Simulation summary

Formula	Case	Functional	Remark	Result
Cl/Si0.5Ge0.5(100)-(2×1) at a coverage of 1 Cl per dimer atom	one impact of a neutral 25 eV Xe atom, normal incidence at 0 K, aimed 0.1 Å off the highest Si, the path missing an Cl 1.9 Å above the top by 0.64 Å and a top-level Si by 0.10 Å	r²SCAN molecular dynamics	not checked against measurements; one trajectory, not a mean	kinetic energy of the reflected Xe 1.86 eV; share of its energy that the reflected Xe keeps 7.4 %; exit angle of the reflected Xe (from the normal) 10 degrees; scattering angle of the reflected Xe (from its incident direction) 170 degrees
Mo(110) surface with θ_O = 0.5 ML in threefold hollow sites and (2×1) order	one impact of a neutral 25 eV Xe atom, incident along the normal, on a line that passes 0.97 Å from Mo 0.1 Å below the top and 1.70 Å from Mo at the top, slab at 0 K	RPBE molecular dynamics	not checked against measurements; one trajectory, not a mean	kinetic energy of the reflected Xe 2.63 eV; share of its energy that the reflected Xe keeps 10.5 %